## freestanding (001)-oriented monoclinic Hf0.5Zr0.5O2 (P21/c) thin film with a thickness of 6 cation layers, Hf and Zr in alternate planes, 2×1 cell, bare, doped with 2 N for O and 1 O vacancy per 53 Å² cell, dopants in the middle layers
r2SCAN+rVV10 results
remark: not checked against measurements; the doped film is only metastable; the k-mesh can miss a band edge
ionisation energy (face with the higher vacuum level before doping): 7.57 eV
ionisation energy (face with the lower vacuum level before doping): 6.79 eV
electron affinity (face with the higher vacuum level before doping): 4.43 eV
electron affinity (face with the lower vacuum level before doping): 3.64 eV
calculated band gap (counting any surface states): 3.14 eV